Simulation summary

1. zinc blende GaAs, substitutional P impurity at the Ga site, charge +1, spin 1/2, about C3v symmetry, nucleus: As with 1 P at 2.46 Å and 3 Ga at 2.48 to 2.49 Å, with the most spin, mean of 3 alike: r2SCAN on HSE06 geometries eQV_zz/h at the ⁷⁵As nucleus 130 MHz, local spin population from Voronoi analysis 0.161 electrons